Computed values

Compound; Space group; Case; Theory; Remark; Result
HfO2/SiO2 on strained Si0.75Ge0.25(001) with the in-plane lattice constant of Si; -; "Si dangling bond (backed by two Ge and one O) with added CH3 (charge 0; 1.1 Å into the amorphous SiO2 from the Si0.75Ge0.25/SiO2 interface at the channel's lower face; nearest its centre are C at 0.1 Å, H at 1.1 Å and H at 1.2 Å) in a stack"; PBEsol on HSE06 geometries; "atoms' shifts narrowly missed their lab check; one small model of the interface; the alloy is an ordered stand-in"; "initial-state Si 2p binding-energy shift caused by the defect (one atom 4.7 Å from the defect's centre) 0.03 eV; initial-state Si 2p binding-energy shift caused by the defect (one atom 5.3 Å from the defect's centre) 0.01 eV"
β-ZrF4 (-111) surface; -; reaction Zr* + 4 F* + 3 HI(g) → Zr vacancy + ZrFI3(g) + 3 HF(g) at a top Zr atom (originally bonded to 6 F), simulation cell with a 1.80 nm² cross-section parallel to the surface; HSE06-D3(BJ)//r²SCAN+rVV10; r2SCAN+rVV10 missed its lab check on which materials etch; overall reaction energy per atom removed 3.03 eV
amorphous gallium zinc oxide (5:1 Ga:Zn) with one O replaced by N; -; for EF at the conduction band minimum and ½N2 and ½O2 reservoirs, at the oxygen site formerly bound to gallium at 1.84, 1.86 and 2.01 Å; HISS; "a learned potential made the glass; not checked against measurements, and a related check on crystals missed; one site in one model; may include the glass's own relaxation"; formation energy (charge -1) 3.06 eV
short-circuited capacitor of tetragonal P4mm PbZr0.5Ti0.5O3(001) with Co-terminated CoAl(001) electrodes; -; 17 cation planes thick, ending in (Zr,Ti)O2, ordered alloy, CsCl-type CoAl strained to fit the film, abrupt single-domain model, planes counted from the interface that the polarization points away from; r²SCAN+rVV10; not checked against measurements; "mean cation Bader charge in cation plane 7 2.46 e; mean cation Bader charge in cation plane 8 1.40 e; mean cation Bader charge in cation plane 9 2.46 e; mean cation Bader charge in cation plane 10 1.40 e; mean cation Bader charge in cation plane 11 2.46 e; mean cation Bader charge in cation plane 12 1.40 e"
elementary step Ru(acac)2(CO)2(ads) → Ru(acac)(CO)2(ads) + acac(ads) on CH3-precovered Ru(10-15) (4.1 CH3/nm²); -; 1.69 nm² cell, acac: acetylacetonate; harmonic transition-state theory on r²SCAN+rVV10//rev-vdW-DF2; "the same calculation in rev-vdW-DF2 missed its lab check on clean surfaces' barriers; any barrier to entering the layer is left out; DFT didn't follow the whole path; may be too fast, as any rise to the separated fragments isn't counted"; log10 of the reaction probability per collision from the gas (300 °C, if the layer doesn't block it) 0.0
BHOC(CH3)(CHC(CH3)(O))* → acac* + BH* on Pt(111); -; acac: acetylacetonate; RPBE//rev-vdW-DF2; not checked against measurements; reaction energy (each species adsorbed separately) 0.37 eV
Si; -; substitutional selenium dopant adjacent to a substitutional gold dopant, charge 0, spin 1/2, about Cs symmetry, nucleus: Si with 4 Si at 2.35 to 2.36 Å, 5.82 Å from the atom with the most spin, mean of 2 alike; r²SCAN on HSE06 geometries; "sensitive to the k-mesh; the isotropic part lacks core polarization"; "isotropic ²⁹Si hyperfine coupling a -11.8 MHz; axial ²⁹Si hyperfine coupling b (A∥ = a + 2b) -2.08 MHz"
amorphous SiO_x (x = 1.5) in a supercell of composition Si44O66; -; reaction Si-O + H2 → Si-H + H-O of one molecule with one Si-O bond, single representative bond, d(Si–O) = 1.63 Å, ∠Si–O–Si = 146°, attacked Si bonded to 3 O + 1 Si, leaving O to 2 Si; rev-vdW-DF2 on r²SCAN+rVV10 geometries; "the same calculation in r2SCAN+rVV10 missed its lab check on reaction energies; the glass is a bond-switching model"; reaction energy (from the free gas and the empty glass, negative if favourable) 1.61 eV
near-interfacial nitrogen vacancy in the Si3N4/GaN(1-100) system; -; a-Si3N4 side, 3.5 Å from interface 2, site with 3 Si nearest neighbors; r2SCAN; "one site in one model; the defect moves or rebonds away from this site; the same calculation in HSE06 missed its lab check"; effective correlation energy U (charge 0) -0.59 eV
amorphous Ga-Zn oxide (Ga:Zn = 2:1); -; "O atom (bonded to 3 Ga; 3.09 Å from the defect) at interstitial H (charge +1; as a hydroxyl; nearest metals Ga at 2.4 Å, Zn at 2.5 Å, Ga at 2.6 Å, Ga at 3.0 Å and Ga at 3.1 Å)"; HSE06 on r²SCAN geometries; "such values missed their lab check; a learned potential made the glass"; quadrupole coupling C_Q of ¹⁷O 4.24 MHz
Int-1 in the proton-assisted (H3O⁺) aqueous hydrolysis of the Si-N bond in the silicon nitride model Si(OH)3-NHSiH3; -; "4 further explicit waters, etchant at 1 mol/L, associative path; at this point: adduct"; B3LYP-D4/C-PCM; -; Si-N distance (bond to the leaving group) 1.953 Å
non-crystalline Ga2O3; -; Ga atom (bonded to 5 O at 1.87 to 2.05 Å) (the lower in coupling of 2 such), no defects, quench #8; HSE06 on r²SCAN geometries; "such values missed their lab check; a learned potential made the glass"; quadrupole coupling C_Q of ⁷¹Ga 9.6 MHz
TMS-silylated amorphous SiO2 with 2.1 O-SiMe3 and 2.1 OH per nm²; -; "C atom (in C5H10O2; bonded to 3 H and C; one of 3 alike) of reacted tBuCOOH (turned into C6H13O2 (with CH3 from the slab, on Si)), adsorbate coverage of 0.69 per nm²"; r²SCAN ΔSCF on r²SCAN+rVV10 geometries; "its lab check passed, but had no case like this; one small patch, and a learned potential made the glass; the surface is metastable, as it has a lower form; other products may be lower"; core-level C 1s binding energy (from the vacuum level of the adsorbate-free surface, calibrated to one measured line) 289.33 eV
bare bixbyite Y2O3(111); -; reaction YCl3* + N2H4(g) → YCl3(N2H4)* at a top Y atom (originally bonded to 5 O), 1.94 nm² cell; HSE06-D3(BJ)//r²SCAN+rVV10; "not checked against measurements; a state may be metastable"; reaction energy of the ligand's uptake -0.59 eV
clean (1-102) face of α-phase Al2O3; -; etch step CF3I(g) → CF3 (on 1 Al and 1 O) + I (on 2 Al) (CF3I breaking its C-I bond), computational cell spanning 1.22 nm² in the surface plane; r²SCAN+rVV10; not checked against measurements; "adsorption energy before reaction (negative if bound) -0.76 eV; reaction energy (from the separated reactants to the product) -2.03 eV"
ZnInGaO4; R3m, no. 160; O vacancy, ordered model, O site with 1 Ga and 3 In neighbors, q = 0; r²SCAN + T-matrix; "not checked against measurements; the real, disordered material conducts heat much less well; a lower structure may have been missed; this charge state may not be the stable one"; lowest resonant phonon-scattering frequency (sharp or broad, from the scattering phase shifts) 2.1 THz